Computed values

Within transition-state theory on r2SCAN+rVV10 (no better than guessing on published processes), the initial uptake of pentakis(dimethylamido)tantalum after the inhibitor acetic acid (100 Pa; a full layer wherever it stays) on bare W(110) versus methylated amorphous SiO2 (a model of SiOCH), with 2.8 Si-CH3 and 1.4 OH per nm² (precursor at 10 Pa) (remark: this method missed its lab check on sticking probabilities; first steps on ideal surfaces, not a film's selectivity; one patch of a glass that a learned potential made; the slab may have a lower form; this approach missed its lab check on selectivity; uptake on W(110) is rough) is found to have a decadic logarithm of the uptake rate ratio r(W(110))/r(SiOCH) at 150 °C of -83.1, a decadic logarithm of the uptake rate ratio r(W(110))/r(SiOCH) at 250 °C of -68.0 and a decadic logarithm of the uptake rate ratio r(W(110))/r(SiOCH) at 350 °C of -57.8.